## tetragonal Y$_{2}$Pt$_{3}$Al$_{4}$Ge in P$\bar{4}$m2
r2SCAN results
volume-normalized absorption cross section of a small nanosphere in water (400–700 nm): 21 μm²/μm³
volume-normalized absorption cross section of a small nanosphere in water (700–1350 nm): 5.4 μm²/μm³

## tetragonal Ti$_{2}$Ni$_{9}$In in P4/mmm
r2SCAN results
average QTAIM charge of Ti: 1.45 e
average QTAIM charge of Ni: -0.38 e
average QTAIM charge of In: 0.54 e